Calculated properties

[r2SCAN] BaHfN2 (P4/nmm), 600 K: median phonon mean free path for heat conduction = 5.2 nm, median speed of heat-carrying phonons = 2.3 km/s, κ-weighted median phonon relaxation time = 2.9 ps
[r2SCAN] Gd3MgAlS7 (P63), 600 K: median phonon mean free path for heat conduction = 20 nm, median speed of heat-carrying phonons = 2.4 km/s, κ-weighted median phonon relaxation time = 7.4 ps
[r2SCAN] HgAl2S4 (I-4): max. longitudinal piezo coefficient e = 0.42 C/m2, maximum d_33 over all directions = 7.0 pC/N, largest shear piezoelectric modulus d = 12.4 pC/N, hydrostatic charge coefficient d_h (absolute value) = 0.0 pC/N, effective g_33 along the optimum direction = 75.8 mV m/N, largest electromechanical coupling k_t² = 2.3 %
[r2SCAN] fcc elemental lead: root-mean-square Fermi velocity = 1.46 ×10⁶ m/s, logarithmic average phonon frequency ω_log = 4.7 meV, Allen–Dynes root-mean-square phonon frequency ω_2 = 5.3 meV, electron-phonon coupling constant λ times mean square phonon energy = 45 meV², λ-weighted median phonon energy = 4.5 meV, phonon cutoff energy = 8.4 meV